Compound	Method	Remark	log₁₀[k<sub>∞</sub>(100 °C)/(cm³ molec⁻¹ s⁻¹)]	log₁₀[k<sub>∞</sub>(200 °C)/(cm³ molec⁻¹ s⁻¹)]	log₁₀[k<sub>∞</sub>(300 °C)/(cm³ molec⁻¹ s⁻¹)]	log₁₀[k<sub>∞</sub>(400 °C)/(cm³ molec⁻¹ s⁻¹)]
gas-phase formation of Nb(CH<sub>3</sub>S)Cl<sub>4</sub> and HCl from NbCl<sub>5</sub> and CH<sub>3</sub>SH by protonolysis	transition-state theory with Eckart tunneling on PW6B95-D3(BJ)//ωB97X-D3(BJ)	the same calculation in ωB97M-V missed its lab check on rates	-16.3	-15.9	-15.6	-15.3
gas-phase formation of Si(OH)<sub>4</sub> and HF from SiF(OH)<sub>3</sub> and H<sub>2</sub>O by protonolysis	transition-state theory with Eckart tunneling on PBE0-D3(BJ)//ωB97X-D3(BJ)	the same calculation in ωB97M-V missed its lab check on rates	-27.7	-24.9	-23.1	-21.8
Mo(CH<sub>3</sub>)<sub>2</sub>F<sub>4</sub> + Al(CH<sub>3</sub>)<sub>3</sub> → Mo(CH<sub>3</sub>)<sub>3</sub>F<sub>3</sub> + Al(CH<sub>3</sub>)<sub>2</sub>F (gas-phase ligand exchange)	transition-state theory with Eckart tunneling on ωB97M-V//ωB97X-D3(BJ)	not checked against measurements; a lower saddle may exist; overstated, as the saddle lies below the reactants; the pair may be trapped as a complex	-12.5	-13.2	-13.7	-13.9
gas-phase formation of MoClF<sub>3</sub> and HCl from MoCl<sub>2</sub>F<sub>2</sub> and HF by protonolysis	transition-state theory with Eckart tunneling on ωB97M-V//ωB97X-D3(BJ)	this method missed its lab check on rates	-18.8	-17.6	-16.8	-16.2